DFT results

Q: What does DFT (r2SCAN) give for TaRhCoPt in Pmmm (+1% uniaxial strain along [001])?
A: The volume is 14.2 Å³ per atom.